DFT results

freestanding (-111)-oriented monoclinic ZrO2 (P21/c) thin film with a thickness of 6 cation layers, bare, doped with 2 Lu for Zr and 1 O vacancy per 44 Å² cell, dopants in the second cation layer; LDA on r2SCAN+rVV10 geometries (remark: the same calculation in r2SCAN+rVV10 missed its lab check; includes a move of the O vacancy to the surface); segregation energy from the film's middle (negative if favorable): -0.626 eV per Lu